DFT results

## Bi₃Ga₄As (space group P4̄3m, no. 215), (110) surface plane
r2SCAN+rVV10 results
γ_surf: 0.54 J/m²

## ε-dititanium nitride
r2SCAN results
elongation of the Wulff shape: 1.07
flatness of the crystal's equilibrium form: 1
largest {hkl} Wulff area fraction: 40 %
mean surface energy of the equilibrium morphology: 2.504 J/m²
E_f of a 5 nm nanoparticle: -1.216 eV atom⁻¹
sphericity of the Wulff shape: 0.95

## Ga₄Pt₄Rb (space group I4/m, no. 87)
r2SCAN results
net spin moment: 0.00 μB per atom

## Pd₁₅P₂ (space group R3̄, no. 148), (202̄5) surface plane
r2SCAN+rVV10 results
vacuum work function: 5.08 eV

## MgNi7C32O32 (space group R3)
HSE06 results
calculated VBM–CBM gap: 0.00 eV

## SrIn3 (space group P63/mmc), (0001) surface
r2SCAN results
γ_surf: 0.59 J/m²

## K2Pt2Sn (space group C2/c), (110) surface
r2SCAN+rVV10 results
γ_surf: 0.66 J/m²

## PdWTi₂ (space group P4/mmm, no. 123)
r2SCAN results
remark: 41% if the elements aren't told apart
largest {hkl} Wulff area fraction: 26 %

## Co₄MnTa (space group F4̄3m, no. 216)
r2SCAN results
maximum on-site magnetic moment: 3.61 μB
magnetisation μ0M: 1.47 T
magnitude of the spin polarization at the Fermi level: 38 %
E(lowest non-FM order) − E(FM): 81 meV per magnetic atom

## AlGa₂Ca₈ (space group C2/m, no. 12)
r2SCAN+rVV10 results
remark: the magnetic order is undecided
net spin moment: 0.07 μB per atom

## Ti₁₅RhS₃₂ (space group R3m, no. 160)
r2SCAN results
crystal density: 3.27 g/cm3
decomposition energy (negative if stable): 31 meV/atom
atomization energy per atom: 4.96 eV atom⁻¹
density of states at the Fermi level: 0.18 per eV per atom

## Bi₄Sb₃S (space group Pm, no. 6)
r2SCAN+rVV10 results
net spin moment: 0.00 μB per atom

## AgCu₂La₂ (space group Cmmm, no. 65)
r2SCAN results
calculated VBM–CBM gap: 0.00 eV

## ErCs₃Te₃ (space group C2/m, no. 12)
r2SCAN results
B0: 12 GPa

## Al₃VZr₂ (space group P6₃/mmc, no. 194)
r2SCAN results
E_f: -0.51 eV atom⁻¹

## InMgSm (space group P6̄2m, no. 189), (112̄1) surface plane
RPBE results
DFT-RPBE adsorption energy E_ads of H: -0.72 eV

## La4Bi2O9 (space group P1), Mg on Bi's site
the study of a defect in DD-RSH-CAM (with r2SCAN's lattice and size correction) results
DD-RSH-CAM donor ionization energy: 3.05 eV
EA − E_VBM of the defect (DD-RSH-CAM): 1.63 eV
DD-RSH-CAM depth of the defect's deepest level from the nearer band edge: 1.63 eV

## Ba2CaWO6 (space group I4/m)
r2SCAN results
r2SCAN high-frequency relative permittivity: 4.17

## Ag₂Pt₃ (space group R3̄m, no. 166), Nᵢ defect
r2SCAN results
binding energy for single-N insertion: -1.59 eV
ΔV on adding one N atom: 12.3 Å³
change in total magnetization of the cell upon insertion of one N atom: 0.00 μB

## HfSr₆O₈ (space group Fm3̄m, no. 225)
r2SCAN+U ΔSCF, scaled to measurement results
estimated energy of the first Ce³⁺ 4f–5d absorption band: 2.65 eV

## InPd₃C (space group Pm3̄m, no. 221)
r2SCAN results
E_f: 0.00 eV atom⁻¹

## GaCo₃Mn₂ (space group Immm, no. 71), (001) surface plane
RPBE results
remark: on (001), next to Co and Mn
dissociative adsorption barrier of gas-phase N₂ (RPBE): 1.15 eV
dissociation barrier of adsorbed N₂ (RPBE): 1.40 eV
ETS for N₂ dissociation in RPBE: 1.155 eV

## YB₂C₂ (space group P4/mbm, no. 127)
r2SCAN results
net spin moment: 0.00 μB per atom

## BiCu₂Y₅ (space group I4/mcm, no. 140)
r2SCAN results
G: 22 GPa
Young's modulus of elasticity: 58 GPa